- one Ar atom on free-standing graphene with a four-atom hole (one C and its three neighbours): rev-vdW-DF2 on r2SCAN+rVV10 geometries (remark: r2SCAN+rVV10 missed its lab check on the few such cases measured) adsorption energy (in its physisorption well, negative if bound) -0.097 eV
- one H2 molecule interacting with a free-standing graphene sheet with a naphthalene-shaped ten-atom vacancy whose 8 edge atoms are each bonded to one H atom: HSE06-D3(BJ) on r2SCAN+rVV10 geometries (remark: r2SCAN+rVV10 missed its lab check on the few such cases measured) adsorption energy (in its physisorption well, negative if bound) -0.073 eV
- atomic P on the Si/Ti-terminated Ti5Si3(0001) surface, 2.1 P atoms/nm², most stable site: BEEF-vdW on rescaled rev-vdW-DF2 geometries (remark: the same calculation in rev-vdW-DF2 missed its lab check on pure metals) adsorption energy (P taken from gaseous PH3 minus 3/2 H2, negative if exothermic) -1.90 eV
- clean GaSb (110), reaction Sb2(g) → Sb2* (adsorption of a growth species), 1.58 nm² cell: ωB97M-V//r2SCAN+rVV10 (remark: not checked against measurements; its electronic state is in doubt) adsorption energy (negative if bound) -1.76 eV